| formula | system | functional | remark | average reaction energy from zero to this coverage [eV] |
|---|---|---|---|---|
| mixed Cl/F-terminated Si(100)-(2×1), made from the one-Cl-per-dimer-atom surface by replacing 0.8 Cl per nm² with F | reaction Cl(surface) + 1/2 F2(g) → F(surface) + 1/2 Cl2(g), 1.18 nm² surface cell | r2SCAN+rVV10 | this method missed its lab check on metals | -2.03 |